When ScZr3S6 in C2/m, No. 12 is calculated with r2SCAN, the magnetization M is 0.00 μB/atom. When AlB2-type yttrium diboride is calculated with PBE, the magnetization M is 0.00 μB/atom. When BiAuTe2 in Pnma, No. 62 is calculated with r²SCAN+rVV10, the magnetization M is 0.00 μB/atom. We ran PBE on Ba2SmWO6 in Fm-3m, No. 225 (remark: 4f moments left out) and found that its magnetization M is 0.00 μB/atom. We ran r2SCAN on Ca2HgSn in Fm-3m and found that its magnetization M is 0.00 μB/atom. We ran r2SCAN on Sr4Au7Sn9 in P-4m2, No. 115 and found that its magnetization M is 0.00 μB/atom. We ran r²SCAN+U+rVV10 on CsTi2ICl4 in Cmmm and found that its magnetization M is 0.00 μB/atom. When tetrapalladium sulfide in P-42_1c, No. 114 is calculated with r2SCAN, the magnetization M is 0.00 μB/atom.